First-principles data

At the LAK on r2SCAN geometries level, an O atom (neighbours Zn at 1.88 Å (which has 4 O), Zn at 2.00 Å (4 O), In at 2.03 Å (5 O); 2.5 Å from the defect) at interstitial H (charge -1; as H on metal; nearest metals Zn at 1.7 Å, Zn at 1.7 Å, Zn at 2.1 Å, Zn at 2.6 Å and In at 3.1 Å) in amorphous In-Zn oxide (In:Zn = 1:5) (remark: such values missed their lab check; a learned potential made the glass; usually not the lowest form at this charge) shows a quadrupole coupling C_Q of ¹⁷O of 4.12 MHz and a field-gradient asymmetry η of 0.81.

According to LAK on r2SCAN geometries, an O atom (bonded to 1 In and 3 Zn; to 2 In and 2 Zn without the defect; 2.00 Å from the defect) at an O vacancy (charge +2; the missing O was bonded to 5 Zn; nearest metals Zn at 2.0 Å, Zn at 2.1 Å, Zn at 2.1 Å, Zn at 2.5 Å and Zn at 2.5 Å) in amorphous oxide of In and Zn in the atomic ratio 1:2 (remark: such values missed their lab check; a learned potential made the glass; includes a lasting rearrangement of the glass; the sign means little, as η is near 1) has a quadrupole coupling C_Q of ¹⁷O of -2.16 MHz.

According to HSE06 on r2SCAN geometries, an O atom (bonded to 3 Ga; 3.04 Å from the defect) at an O vacancy (charge 0; the missing O was bonded to 3 Ga; nearest metals Ga at 1.5 Å, Ga at 1.8 Å, Ga at 2.4 Å, Zn at 3.2 Å and Ga at 3.5 Å) in amorphous Ga-Zn oxide (Ga:Zn = 5:1) (remark: such values missed their lab check; a learned potential made the glass) has a quadrupole coupling C_Q of ¹⁷O of 5.72 MHz.

At the r2SCAN meta-GGA level, an O atom (bonded to 2 In, 1 Ga and 1 Zn at 2.02 to 2.21 Å) in amorphous In-Ga-Zn-O (In:Ga:Zn = 2:3:1) (undefected host, quenched structure no. 3) (remark: such values missed their lab check; a learned potential made the glass) shows a quadrupole coupling C_Q of ¹⁷O of -2.09 MHz and a field-gradient asymmetry η of 0.26.

According to LAK on r2SCAN geometries, an O atom (bonded to 2 In and 1 Ga; 2.28 Å from the defect) at an O vacancy (charge +2; the missing O was bonded to 3 In and 1 Ga; nearest metals In at 2.0 Å, In at 2.0 Å, Ga at 2.2 Å, In at 2.6 Å and Ga at 3.7 Å) in amorphous oxide of In and Ga in the atomic ratio 3:1 (remark: such values missed their lab check; a learned potential made the glass) has a quadrupole coupling C_Q of ¹⁷O of 5.82 MHz.

According to r2SCAN meta-GGA, an O atom (bonded to 1 In and 2 Ga; 3.03 Å from the defect) at an O vacancy (charge +2; the missing O was bonded to 3 Ga; nearest metals Ga at 2.1 Å, Ga at 2.4 Å, Ga at 2.5 Å, In at 3.2 Å and Ga at 3.3 Å) in amorphous oxide of In and Ga in the atomic ratio 1:2 (remark: such values missed their lab check; a learned potential made the glass) has a quadrupole coupling C_Q of ¹⁷O of 5.59 MHz and a field-gradient asymmetry η of 0.38.

At the r2SCAN meta-GGA level, an O atom (bonded to 1 In and 2 Ga at 1.83 to 2.12 Å) in amorphous In-Ga-Zn-O (In:Ga:Zn = 3:2:1) (undefected host, quenched structure no. 6) (remark: such values missed their lab check; a learned potential made the glass) shows a quadrupole coupling C_Q of ¹⁷O of 5.07 MHz and a field-gradient asymmetry η of 0.10.

At the HSE06 on r2SCAN geometries level, an O atom (bonded to 3 In and 1 Zn; 3.66 Å from the defect) at an O vacancy holding one H (charge -1; as H on metal; the missing O was bonded to 2 In, 1 Ga and 1 Zn; nearest metals In at 1.8 Å, In at 2.2 Å, Ga at 2.4 Å, Zn at 2.8 Å and Zn at 3.4 Å) in amorphous In-Ga-Zn-O (In:Ga:Zn = 2:1:3) (remark: such values missed their lab check; a learned potential made the glass; it may ionize in a larger cell; metals trap two of the electrons, and in HSE06 such forms are almost never as stable as charge +1; includes a lasting rearrangement of the glass) shows a quadrupole coupling C_Q of ¹⁷O of 2.69 MHz.

At the HSE06 on r2SCAN geometries level, an O atom (bonded to 4 In; 2.93 Å from the defect) at an O vacancy (charge 0; the missing O was bonded to 3 In and 1 Zn; nearest metals In at 2.0 Å, In at 2.1 Å, In at 2.5 Å, Zn at 2.8 Å and In at 3.0 Å) in amorphous oxide of In and Zn in the atomic ratio 2:1 (remark: such values missed their lab check; a learned potential made the glass; it may ionize in a larger cell) shows a quadrupole coupling C_Q of ¹⁷O of 1.63 MHz.

At the r2SCAN meta-GGA level, an O atom (bonded to 3 Ga at 1.86 to 1.88 Å) in amorphous In-Ga-Zn-O (In:Ga:Zn = 1:4:1) (undefected host, quenched structure no. 6) (remark: such values missed their lab check; a learned potential made the glass) shows a quadrupole coupling C_Q of ¹⁷O of 6.44 MHz and a field-gradient asymmetry η of 0.06.

At the LAK on r2SCAN geometries level, an O atom (bonded to 1 In, 1 Ga and 1 Zn; 3.92 Å from the defect) at an O vacancy holding one H (charge +1; as H on metal; the missing O was bonded to 1 In and 2 Zn; nearest metals Zn at 1.9 Å, Zn at 1.9 Å, In at 2.8 Å, Ga at 3.2 Å and Ga at 3.4 Å) in amorphous In-Ga-Zn oxide (In:Ga:Zn = 1:1:2) (remark: such values missed their lab check; a learned potential made the glass) shows a quadrupole coupling C_Q of ¹⁷O of 5.13 MHz.

At the r2SCAN meta-GGA level, an O atom (bonded to 1 In and 2 Ga at 1.86 to 2.20 Å) in amorphous In-Ga oxide (In:Ga = 1:1) (defect-free, quenched sample 8) (remark: such values missed their lab check; a learned potential made the glass) shows a quadrupole coupling C_Q of ¹⁷O of 4.49 MHz and a field-gradient asymmetry η of 0.29.